Computed values

## Ag$_3$PtPd$_4$ [Pm]
HSE06 results
remark: doubtful: it includes the strain energy of another functional's geometry
excess enthalpy over a mechanical mixture of Amm2 Pt$_5$Ag$_3$ and Amm2 Pd$_5$Ag$_3$: -2.531 meV atom⁻¹